First-principles data

## triclinic CKN6O2 (space group P-1)
DFT (r2SCAN) results
atomic volume: 13.0 Å³ per atom

## BaSrPtO3 (space group C2/m)
MACE-MPA-0 (machine-learned potential) results
atomic volume: 16.9 Å³ per atom